## ZnAlNSe [R3m]
r2SCAN results
computed Eg: 0.00 eV